DFT results

Calculations on ZrNbW2N4 [P-6m2] with DFT-PBEsol yield a volume per atom of 10.5 Å3/atom.
Calculations on Be1 S2 Zn1 [Pmc21] with hybrid DFT (HSE06) yield a volume per atom of 17.0 Å3/atom.